{"compound": "2×1-reconstructed Ge(100) with each dimer atom terminated by one H", "system": "reaction Ge-H* + Si2Cl6 → Ge-Si(SiCl3)Cl2* + HCl (ligand exchange on a hydrogen-ended surface; SiCl3 = trichlorosilyl), 1.28 nm² surface cell", "method": "rev-vdW-DF2//r²SCAN+rVV10", "remark": "not checked against measurements", "precursor-state adsorption energy before reaction (negative = bound) [eV]": -0.43, "reaction energy with both reactants and products at infinite separation [eV]": 0.14, "overall reaction energy at the best site found, separated reactants to separated products [eV]": 0.06, "energy change from separated reactants to products still adsorbed on the surface [eV]": 0.09, "desorption energy of the gas-phase product [eV]": 0.05}
{"compound": "fluorinated (0001)-oriented alpha-phase Al₂O₃, fluorine areal density 15.3×10¹⁴ cm⁻²", "system": "ligand transfer F* + AlCl(CH3)2 → CH3* + AlFCl(CH3), which hands CH3 to a top Al atom (originally bonded to 3 O and 3 F; already with 2 CH3 in place of as many F), 1.37 nm² surface cell", "method": "HSE06-D3(BJ)//r²SCAN+rVV10", "remark": "not checked against measurements", "adsorption energy of the unreacted molecule (negative = exothermic) [eV]": -0.58}
{"compound": "hydroxyl-covered (0001) face of hexagonal La₂O₃ with an areal density of 10.0 OH nm⁻²", "system": "reaction O-Zr(C5H5)(NMe2)2* + H2O → O-Zr(C5H5)(NMe2)(OH)* + HNMe2 (co-reactant's ligand exchange; following O-H* + ZrCp(NMe2)3 → O-Zr(C5H5)(NMe2)2* + HNMe2; the grafted Zr is bonded to one O and one OH of the surface), 1.20 nm² surface cell", "method": "RPBE//r²SCAN+rVV10", "remark": "not checked against measurements", "precursor-state adsorption energy before reaction (negative = bound) [eV]": -0.25, "reaction energy with both reactants and products at infinite separation [eV]": -1.18, "energy change from separated reactants to products still adsorbed on the surface [eV]": -0.47, "desorption energy of the gas-phase product [eV]": -0.71}
{"compound": "amorphous HfO2 with 6.7 OH per nm²", "system": "reaction O-H* + HfCp(NMe2)3 → O-Hf(C5H5)(NMe2)2* + HNMe2 (first ligand exchange), 1.19 nm² cell", "method": "rev-vdW-DF2//r²SCAN+rVV10", "remark": "not checked against measurements; includes a rearrangement of the surface; one patch of a glass that a learned potential made", "energy of adsorption of the unreacted species (exothermic taken as negative) [eV]": -1.38}